Task: estimate the DFT (LDA) result for tetragonal Al1 Mn1 V1 (space group I4mm).
Answer: formation enthalpy -0.33 eV/atom